DFT results

At the r²SCAN+rVV10 level, a C atom (in CH3Ga; bonded to 3 H and Ga) of the adsorbed product of the step O-H* + O-GaMe2* → (O)2GaMe* + CH4 (earlier: GaMe3 binds at O-H and loses Me as CH4) on amorphous SiO$_2$ with a surface OH density of 4.1 nm⁻² (surface coverage 0.69 nm⁻²) (remark: one small patch, and a learned potential made the glass; the surface is metastable, as it has a lower form; the product may have lower forms) shows a bond length C-H of 1.09 Å, a bond length C-Ga of 1.92 Å and a height above the adsorbate-free surface's top heavy atom of 0.8 Å.

According to r²SCAN+rVV10, a C atom (bonded to H and 2 C, and to Ru of the surface; one of 5 alike) of intact adsorbed benzaldehyde on clean Ru(0001) surface (surface coverage 0.99 nm⁻²) has a bond length C-H of 1.09 Å, a shortest bond length C-C of 1.42 Å, a longest bond length C-C of 1.46 Å, a bond length C-Ru (to the surface) of 2.22 Å and a height above the adsorbate-free surface's top heavy atom of 2.2 Å.

According to r²SCAN+rVV10, a C atom (in CH3O3S; bonded to 3 H and S) of reacted MeSO3H (split into CH3O3S (on Al) and H (on O)) on amorphous Al$_2$O$_3$ with a surface OH density of 7.2 nm⁻² (surface coverage 0.90 nm⁻²) (remark: one small patch, and a learned potential made the glass; the surface is metastable, as it has a lower form; other products may be lower) has a bond length C-H of 1.09 Å, a bond length C-S of 1.76 Å and a height above the adsorbate-free surface's top heavy atom of 2.4 Å.

According to r²SCAN+rVV10, a C atom (in C7H10Ru; bonded to 3 H and C) of the adsorbed product of the step Si-H* + Ru(EtCp)(dmpd) → Si-Ru(EtCp)* + Hdmpd (dmpd = 2,4-dimethylpentadienyl) on H-terminated Si(100)-(2×1) (one H per dimer atom) (surface coverage 0.85 nm⁻²) (remark: the product may have lower forms) has a bond length C-H of 1.09 Å, a bond length C-C of 1.52 Å and a height above the adsorbate-free surface's top heavy atom of 3.0 Å.

At the r²SCAN+rVV10 level, a C atom (bonded to 3 H and S) of intact adsorbed MeSH on surface-hydroxylated m-HfO$_2$($\bar{1}$11) (2.3 OH_t and 2.3 OH_br per nm²) (surface coverage 0.76 nm⁻²) shows a bond length C-H of 1.09 Å, a bond length C-S of 1.81 Å and a height above the adsorbate-free surface's top heavy atom of 1.6 Å.

According to r²SCAN+rVV10, a C atom (bonded to H, 2 C and Zr; one of 5 alike) of intact adsorbed ZrCp(NMe2)3 on bare TiN(100) (coverage 0.86 per nm²) has a bond length C-H of 1.08 Å, a shortest bond length C-C of 1.40 Å, a longest bond length C-C of 1.42 Å, a bond length C-Zr of 2.66 Å and a height above the adsorbate-free surface's top heavy atom of 5.0 Å.

At the r²SCAN+rVV10 level, a C atom (bonded to 2 H, C and S) of intact adsorbed EtSH on pristine C54 TiSi$_2$(001) (surface coverage 0.64 nm⁻²) (remark: the thin slab distorts; the surface is metastable, as it has a lower form) shows a bond length C-H of 1.09 Å, a bond length C-C of 1.52 Å, a bond length C-S of 1.84 Å and a height above the adsorbate-free surface's top heavy atom of 3.3 Å.

At the r²SCAN+rVV10 level, a C atom (bonded to 3 H and Si; one of 3 alike) of intact adsorbed SiMe3(NMe2) on bare monoclinic ZrO2(-111) (coverage 0.75 per nm²) shows a bond length C-H of 1.09 Å, a bond length C-Si of 1.87 Å and a height above the adsorbate-free surface's top heavy atom of 4.4 Å.

At the r²SCAN+rVV10 level, a C atom (bonded to H, O and 2 C) of intact adsorbed AlMe2(OiPr) on AlN(0001) slab with a mixed top termination of 75% Al–NH$_2$ and 25% Al–NH$_3$ (surface coverage 1.00 nm⁻²) (remark: the slab has an unscreened polarization field) shows a bond length C-H of 1.10 Å, a bond length C-O of 1.42 Å, a bond length C-C of 1.52 Å and a height above the adsorbate-free surface's top heavy atom of 3.3 Å.

At the r²SCAN+rVV10 level, a C atom (bonded to H and 2 C, and to Ir of the surface) of intact adsorbed hexafluoroacetylacetone (enol) on Ir(111)-(2×2)-O (θ = 1/4, fcc sites) (surface coverage 0.98 nm⁻²) (remark: a bond of the surface opens) shows a bond length C-H of 1.09 Å, a shortest bond length C-C of 1.47 Å, a longest bond length C-C of 1.55 Å, a bond length C-Ir (to the surface) of 2.15 Å and a height above the adsorbate-free surface's top heavy atom of 0.9 Å.

According to r²SCAN+rVV10, a C atom (bonded to 3 H and C) of intact adsorbed EtSH on bare GaAs(110) (coverage 0.74 per nm²) has a bond length C-H of 1.09 Å, a bond length C-C of 1.52 Å and a height above the adsorbate-free surface's top heavy atom of 3.4 Å.

According to r²SCAN+rVV10, a C atom (bonded to 3 H and C) of intact adsorbed EtSH on Mo(110) with half a monolayer of O adsorbed at three-fold hollows in a (2×1) pattern (surface coverage 0.89 nm⁻²) (remark: at best metastable, as a reacted form is lower) has a bond length C-H of 1.09 Å, a bond length C-C of 1.51 Å and a height above the adsorbate-free surface's top heavy atom of 2.9 Å.

According to r²SCAN+rVV10, a C atom (in C4H9S; bonded to 2 H, C and S) of reacted BuSH (split into C4H9S (on Co) and H (on Co)) on clean Co(0001) surface (surface coverage 1.19 nm⁻²) (remark: other products may be lower) has a bond length C-H of 1.09 Å, a bond length C-C of 1.52 Å, a bond length C-S of 1.86 Å and a height above the adsorbate-free surface's top heavy atom of 3.3 Å.

At the r²SCAN+rVV10 level, a C atom (bonded to 3 H and Si; one of 3 alike) of intact adsorbed SiMe3(NMe2) on bare RuAl(110) (coverage 1.00 per nm²) shows a bond length C-H of 1.09 Å, a bond length C-Si of 1.88 Å and a height above the adsorbate-free surface's top heavy atom of 5.3 Å.

According to r²SCAN+rVV10, a C atom (bonded to H and 2 C, and to Si of the surface) of intact adsorbed thiophene on bare NiSi(010), in the setting Pnma, whose b is the shortest axis (coverage 0.89 per nm²) (remark: the thin slab distorts; the surface is metastable, as it has a lower form) has a bond length C-H of 1.09 Å, a shortest bond length C-C of 1.51 Å, a longest bond length C-C of 1.56 Å, a bond length C-Si (to the surface) of 1.94 Å and a height above the adsorbate-free surface's top heavy atom of 1.8 Å.

According to r²SCAN+rVV10, a C atom (in C6H18HfN3; bonded to 3 H and C; one of 2 alike) of the adsorbed product of the step N-Hf(NEtMe)3* + NH3 → N-Hf(NH2)(NEtMe)2* + HNEtMe (earlier: Hf(NEtMe)4 binds at N-H and loses NEtMe as HNEtMe) on β-Si3N4(0001) with 6.0 NH2 and 6.0 NH per nm² (coverage 0.67 per nm²) (remark: the product may have lower forms) has a bond length C-H of 1.09 Å, a bond length C-C of 1.53 Å and a height above the adsorbate-free surface's top heavy atom of 2.9 Å.

At the r²SCAN+rVV10 level, a C atom (bonded to H and 2 C, and to Si and Co of the surface) of intact adsorbed MgCp2 on bare CoSi2(111), ending in a Si-Co-Si trilayer (coverage 0.91 per nm²) (remark: partly dissociated, with a bond stretched by over 18%) shows a bond length C-H of 1.18 Å, a bond length C-C of 1.47 Å, a bond length C-Si (to the surface) of 2.08 Å, a bond length C-Co (to the surface) of 2.20 Å and a height above the adsorbate-free surface's top heavy atom of 1.6 Å.

At the r²SCAN+rVV10 level, a C atom (bonded to H, O and C) of gaseous benzaldehyde (in the isolated-molecule limit) shows a bond length C-H of 1.11 Å, a bond length C-O of 1.21 Å and a bond length C-C of 1.47 Å.

According to r²SCAN+rVV10, a C atom (bonded to 3 H and Si; one of 3 alike) of gaseous trimethyl(pyrrolidino)silane (SiMe3(NC4H8)) (in the isolated-molecule limit) has a bond length C-H of 1.09 Å and a bond length C-Si of 1.87 Å.